Calculated properties

* adsorbate-free W (110) facet, S atom (bonded to 3 W of the surface) of reacted thiophene (split into C4H4 (on W) and S (on W)), coverage 0.88 per nm²: r2SCAN+rVV10 (remark: other products may be lower) shortest bond length S-W (to the surface) 2.40 Å, longest bond length S-W (to the surface) 2.47 Å, height above the adsorbate-free surface's top heavy atom 1.8 Å